Calculated properties

compound, space group, system, method, remark, result
orthorhombic ordered ZnS0.6Se0.4(100) slab, "Imm2, No. 44", 3.9 Å thick, N12, -, valence band maximum below the vacuum level 5.88 eV
Sr4S3, R-3m, "(10-11) surface, 3.6 Å film", rev-vdW-DF2, doubtful: it includes the strain energy of another functional's geometry, specific surface energy 0.70 J/m^2
triclinic Zn3Cd3SeTe5, "P1, No. 1", "Cd-site In (In_Cd) (site 2 of 3), on 1 of 6 sublattice sites", r2SCAN+D3(BJ)-ATM+SOC, doubtful: it includes the strain energy of another functional's geometry, substitution energy 0.99 eV
orthorhombic InNiCoSb, "Pmma, No. 51", "neutral B interstitial (B_i), 32 atoms/cell", r2SCAN meta-GGA, -, density of states N(E) averaged over approximately E_F ± 0.4 eV 0.516 states/eV per atom; spin polarization P close to the Fermi level -18.44 %; largest single-site spin moment (m_max) 1.258 μ_B
orthorhombic Ga4InZn3Ca2, "C222, No. 21", "Ca-site Na (Na_Ca), on 1 of 6 sublattice sites", GGA-PBEsol, -, density of states N(E) averaged over approximately E_F ± 0.4 eV 0.316 states/eV per atom
tetragonal AlNi2Mg(110) slab, "P4/mmm, No. 123", 4.1 Å thick, r2SCAN meta-GGA, -, density of states N(E) averaged over approximately E_F ± 0.2 eV 0.752 states/eV per atom
monoclinic CuFrCl3, "C2/c, No. 15", "Cl-site Br (Br_Cl) (5-fold site), on 1 of 18 sublattice sites", r2SCAN meta-GGA, -, a 7.443 angstrom; lattice parameter b 12.59 angstrom; c-axis length 6.205 angstrom; mean distance between the dopant and the closest atom 2.461 angstrom; relative change in mean atomic volume 0.966 %
tetragonal Ir4Ru5, "I4/mmm, No. 139", -, DFT-LDA, -, density of states N(E) averaged over approximately E_F ± 0.2 eV 0.920 states/eV per atom
tetragonal ordered Cs0.5K0.5NaTe, "P4mm, No. 99", "neutral K self-interstitial (K_i), 24 atoms per supercell, pure elements as reference", GGA-PBEsol, -, E_form 1.34 eV
orthorhombic RuMoNb3(010) slab, "Cmcm, No. 63", 16.1 Å thick, r2SCAN meta-GGA, -, density of states N(E) averaged over approximately E_F ± 0.2 eV 0.815 states/eV per atom
triclinic Sn7Ge3Si4, "P1, No. 1", "neutral vacancy on the Ge sublattice (V_Ge) (site 1 of 3), 42 atoms/cell", OFR2, doubtful: a label or description may not fit the structure that was computed, density of states N(E) averaged over approximately E_F ± 0.4 eV 0.234 states/eV per atom
orthorhombic Al2Fe3B2(110) slab, "Cmmm, No. 65", 8.5 Å thick, HSE06 hybrid DFT, -, density of states N(E) averaged over approximately E_F ± 0.2 eV 0.212 states/eV per atom; spin polarization P close to the Fermi level 4.01 %; largest single-site spin moment (m_max) 2.855 μ_B
orthorhombic Al2Fe3, "Fdd2, No. 43", -, GGA-PBEsol, -, aggregate compressional wave velocity V_P 5.777 km s⁻¹; polycrystalline transverse sound velocity 2.410 km s⁻¹; θ_D^el 353.7 K
La4YGa5, P4/mmm, "(110) surface, 10.3 Å film", GGA-PBEsol, -, specific surface energy 0.96 J/m^2
zircon-type VBiO4, -, -, DD-r2SCANH, -, calculated maximum bandgap in the neighbourhood of the Fermi energy 4.170 eV; calculated energy gap between occupied and unoccupied states 4.170 eV
FeCo3Al2, P4/mmm, "Ir substituting for Co (8-fold site), 1 in 12", GGA-PBEsol, -, total spin magnetic moment of the cell 20.45 μ_B; largest single-site spin moment (m_max) 2.820 μ_B
triclinic MoCa2N3, "P-1, No. 2", "N-site O (O_N) (site 2 of 3), on 1 of 18 sublattice sites", HSE06 hybrid DFT, doubtful, calculated maximum bandgap in the neighbourhood of the Fermi energy 1.167 eV
orthorhombic AgScSrSSe2, "Cmcm, No. 63", -, GGA-PBEsol, -, m_e* 0.69 m0
Cr2Co3Ni3, Fmmm, -, PET-OMat-S (machine-learned potential), -, Hill shear modulus 112.2 GPa; E_VRH 276.4 GPa; highest Gamma-point phonon wavenumber of the calculated cell 295.4 cm-1; formation energy referenced to the Pm-3m phases of CrNi3 and CrCo3 19.96 meV atom⁻¹; polycrystalline Poisson's ratio ν (Hill average) 0.232; aggregate compressional wave velocity V_P 6.077 km s⁻¹
tetragonal NiCrN2, "I-42d, No. 122", -, SevenNet-l3i5 (machine-learned potential), -, Hill shear modulus 27.22 GPa; E_VRH 76.51 GPa; elastic stiffness constant C11 176.4 GPa; elastic stiffness constant C12 110.8 GPa; elastic stiffness constant C13 113.6 GPa; elastic stiffness constant C33 180.6 GPa
tetragonal Ni3IrZr2Si4, "P-4m2, No. 115", -, r2SCAN meta-GGA, -, a 3.846 angstrom; c-axis length 9.432 angstrom
monoclinic LaBa3O4, "C2/m, No. 12", "neutral N interstitial (N_i), 32 atoms per supercell, pure elements as reference", r2SCAN meta-GGA, -, E_form -0.18 eV
orthorhombic HfBaS3, "Cmmm, No. 65", "S-site O (O_S) (6-fold site), on 1 of 18 sublattice sites", RS-DDH, -, calculated maximum bandgap in the neighbourhood of the Fermi energy 2.068 eV; calculated energy gap between occupied and unoccupied states 2.068 eV
Mn3VTe8, -, "neutral vanadium-on-Mn antisite defect in a sheet, 36 atoms/cell", GGA-PBEsol, -, largest single-site spin moment (m_max) 2.839 μ_B